crystal & system & method & remark & result \\
\hline
gaseous AlHF2 & - & ωB97M-V//r²SCAN+rVV10 & only r2SCAN+rVV10 has a lab check's verdict & dimerisation energy per dimer, negative if bound -2.00 eV \\
hydroxylated SiO$_{2}$(101) in the α-cristobalite phase with 4.9 single (Q³) silanol sites per nm² & reaction aniline → NHPh* + H* (by N-H scission, opening one of the surface's Si-O bonds), 1.63 nm² cell, gas at 10 Pa & transition-state theory on ωB97M-V//r²SCAN+rVV10 & r2SCAN+rVV10 missed its lab check on sticking probabilities; the product can fall back, so it assumes a further step that takes 1 s; with estimated vibrations & log10(r$_{net}$ / s⁻¹) per site at 150 °C, competing reactions neglected -22.5; log10(r$_{net}$ / s⁻¹) per site at 250 °C, competing reactions neglected -21.0; log10(r$_{net}$ / s⁻¹) per site at 350 °C, competing reactions neglected -20.0; log10(r$_{net}$ / s⁻¹) per site at 450 °C, competing reactions neglected -19.2 \\
gaseous EtOH⁺ & doublet, cation of: ethanol & ωB97X-D3(BJ) & - & Hirshfeld group charge of CH$_{3}$ 0.35 e; Hirshfeld group charge of CH$_{2}$ 0.36 e; Hirshfeld group charge of OH 0.29 e; Hirshfeld spin population on the CH$_{3}$ group 0.35; Hirshfeld spin population on the CH$_{2}$ group 0.24; Hirshfeld spin population on the OH group 0.41 \\
pristine Mo(110) & Mo(CO)6 adsorbed on a full inhibitor layer of acetylacetone (enol) (bound by Hacac → C5H7O2* + ½ H2; 3.3 per nm²), less one molecule per cell,, 1.54 nm² cell & r²SCAN+rVV10 & - & shortest O–Mo distance between the molecule and the surface (O in the molecule, Mo in the surface) 3.27 Å; Δz of the precursor's Mo from the undisturbed layer's top heavy atom, positive above it 2.9 Å; total Bader charge of the adsorbed molecule -0.05 e \\